[TiCl3(OH)(H2O)2]- in aqueous media, S = 1/2 state in an octahedral environment by ωB97M-V/SMD//B3LYP-D4 with no outer waters => min. Ti-Cl Wiberg bond order (WBO) 0.49, highest titanium–chlorine Wiberg bond order 0.57, WBO(Ti–OH) 0.94, lowest Ti–OH2 Wiberg bond index 0.24, maximum titanium–water bond order (Wiberg) 0.28